Task: estimate the GGA-PBE result for a sheet of TaW3S8 (remark: doubtful: the cell and its end members may not have kept one structure).
Answer: alloy formation energy referenced to the corresponding TaS2 and WS2 sheets 11.77 meV atom⁻¹

Task: estimate the r²SCAN result for GeSi3O8 (space group C2).
Answer: lattice parameter along the a axis 7.066 angstrom, b-axis length 7.061 angstrom and lattice parameter c 6.937 angstrom

Task: estimate the GGA-PBEsol result for a F-for-N substitution (next to 3 Ti and 3 Zr) in Zr2TiN3 (zirconium titanium nitride) (space group P-3m1) (16.7% F-doped).
Answer: mean density of states in a window of roughly ±0.4 eV centred on EF 0.442 states/eV per atom

Task: estimate the PW91 result for a 2D sheet of InTe (indium telluride) (space group P63/mmc) (3 monolayers).
Answer: ionization potential (IP) 4.9 eV

Q: What does SevenNet-0 (machine-learned potential) give for HfTiCSi (space group Pmn21) (remark: doubtful: it relaxed to a cell whose proportions differ from the given one's by over 8%)?
A: The bulk modulus B is 146 GPa.

Q: What does GGA-PBE give for the (001) surface plane of MgTiO3 (magnesium titanium oxide) (space group C2/m) (slab thickness = 17.8 Å)?
A: The mean nearest-neighbour (NN) spacing is 1.914 angstrom, the height difference between the highest and lowest nuclei in the film is 16.46 angstrom and the shortest interatomic contact is 1.806 angstrom.

Q: What does r²SCAN give for Co substituting for Cu in ThCu2 (space group P6/mmm) (16.7% Co)?
A: The lattice parameter along the a axis is 4.263 angstrom, the lattice parameter c is 3.623 angstrom, the doped-site bond distance d_avg, averaged over the 3 nearest neighbours is 2.477 angstrom and the per-atom volume change ΔV/V0 is -0.860 %.

Task: estimate the GGA-PBE result for the (11-20) surface plane of InGaZnO4 (indium gallium zinc oxide) (space group R3m) (slab thickness = 6.6 Å).
Answer: EA 4.4 eV

Task: estimate the RPBE result for the (100) surface plane of CoNiB2 (cobalt nickel boride) (space group Pmn21) (slab thickness = 8.9 Å).
Answer: calculated Eg 0.0 eV

Task: estimate the HSE06@PBE result for a 2D sheet of InGaSeTe (space group R3m) (1L) (remark: doubtful).
Answer: EA 4.2 eV

Task: estimate the GGA-PBEsol result for Hg2Zn3S4Se (space group Imm2).
Answer: lattice parameter along the a axis 3.940 angstrom, b-axis length 3.961 angstrom, lattice parameter c 28.42 angstrom, volumetric mass density 6.024 g cm⁻³, mean nearest-neighbour (NN) spacing 2.388 angstrom and shortest interatomic contact 2.336 angstrom

Task: estimate the GGA-PBEsol result for a neutral W vacancy in HfWO5 (hafnium tungsten oxide) (space group Pmma) (28-site supercell, all Δμ = 0 relative to the elemental phases) (remark: doubtful: it includes the strain energy of another functional's geometry).
Answer: defect formation energy 16.4 eV

Q: What does PET-MAD-S 1.6 (machine-learned potential) give for the Hf-Pd-Bi compound HfPdBi (space group I4mm)?
A: The mean atomic volume is 22 A^3/atom.

Q: What does GGA-PBEsol give for a (001)-oriented film of Mo-Pt compound MoPt2 (~12 Å thick)?
A: The lattice parameter along the a axis is 2.743 angstrom, the b-axis length is 3.934 angstrom, the mean nearest-neighbour (NN) spacing is 2.696 angstrom and the thickness between the outermost atoms is 10.84 angstrom.

Q: What does EAM (force field) give for the Pd-Ni compound Pd3Ni (space group C2/c)?
A: The mean atomic volume is 14 A^3/atom.

Task: estimate the LDA result for the (010) surface plane of HfTiSi2 (hafnium titanium silicide) (space group Pmc21) (slab thickness = 10.2 Å).
Answer: mean density of states in a window of roughly ±0.2 eV centred on EF 0.696 states/eV per atom

Q: What does MACE-MPA-0 (machine-learned potential) give for HfSnSiGeO8 (space group I-4)?
A: The ΔHf is -2.5 eV per atom.

Q: What does GGA-PBE give for CeHf3O8 (cerium hafnium oxide) (space group Pm-3m) (remark: doubtful: the cell and its end members may not have kept one structure)?
A: The E_mix (ref. CeO2 and HfO2, both Fm-3m) is 52.77 meV atom⁻¹.

Q: What does GGA-PBE give for a neutral Ti-on-Cr antisite in TiCrC2 (space group R-3m) (28-atom cell, from the pure elements) (remark: doubtful: it includes the strain energy of another functional's geometry)?
A: The defect formation energy is -1.5 eV.

Task: estimate the PBE+D3(BJ) result for O1-NiO2.
Answer: mean atomic volume 10 A^3/atom

Q: What does GGA-PBE give for a neutral Au vacancy in AuSb2 (space group Pa-3) (24-atom cell)?
A: The average outward displacement of the defect's nearest neighbors is -0.205 angstrom and the maximum displacement of a host atom from its unrelaxed position is 0.255 angstrom.

Task: estimate the GGA-PBEsol result for the fluorite-type SrCl2 (111) surface (space group Fm-3m) (slab thickness = 8.0 Å).
Answer: height difference between the highest and lowest nuclei in the film 6.139 angstrom

Q: What does GGA-PBEsol give for Ga substituting for Al in MoAlB MAB phase (space group Cmcm) (1 in 10)?
A: The lattice parameter along the a axis is 3.187 angstrom, the b-axis length is 13.95 angstrom, the lattice parameter c is 3.096 angstrom, the mean distance between the dopant and the closest atom is 2.335 angstrom and the per-atom volume change ΔV/V0 is -0.056 %.

Q: What does GGA-PBEsol give for Hf3ZrO8 (hafnium zirconium oxide) (space group P1)?
A: The volumetric mass density is 9.433 g cm⁻³, the mean nearest-neighbour (NN) spacing is 2.060 angstrom, the lattice parameter along the a axis is 5.025 angstrom, the b-axis length is 5.049 angstrom, the lattice parameter c is 5.236 angstrom and the mean Zr–neighbor distance (7 nearest neighbors) is 2.155 angstrom.

Task: estimate the GGA-PBEsol result for ReSnS2Te2 (space group Imm2).
Answer: ΔHf -0.2 eV per atom

Q: What does GGA-PBEsol give for the Sr-Bi compound Sr4Bi3 (space group I-43d) (remark: doubtful)?
A: The mean density of states in a window of roughly ±0.4 eV centred on EF is 0.505 states/eV per atom.

Task: estimate the LDA result for the (11-20) surface plane of Cd-Pb compound CdPb (space group R-3m) (slab thickness = 11.8 Å).
Answer: electron work function 4.1 eV

Q: What does GGA-PBE give for the (001) surface plane of TiO2 (titanium oxide) (space group Pnma) (slab thickness = 18.0 Å) (remark: doubtful: it includes the strain energy of another functional's geometry)?
A: The γ_surf is 0.6 J/m^2.
When TiO2 (rutile, P42/mnm) is measured, the mean surface energy is 2.2 J/m² (surface enthalpy).

Task: estimate the MACE-MPA-0 (machine-learned potential) result for the (111) surface of L12 ScIn3 (space group Pm-3m) (10.3 Å film).
Answer: γ_surf 0.6 J/m^2

Q: What does TPSS give for Mn2FeSSe2 (space group P3m1)?
A: The mean density of states in a window of roughly ±0.4 eV centred on EF is 0.619 states/eV per atom, the spin polarisation near the Fermi level is 2.45 % and the maximum local spin moment is 3.955 μB.

Q: What does rVV10 give for Sb substituting for Se (next to 3 W) in TaWS2Se2 (space group P3m1) (1 in 8)?
A: The mean density of states in a window of roughly ±0.4 eV centred on EF is 0.596 states/eV per atom.

Q: What does MACE-MPA-0 (machine-learned potential) give for Cs4NaAgTa2S8 (space group F222)?
A: The ΔHf is -1.2 eV per atom.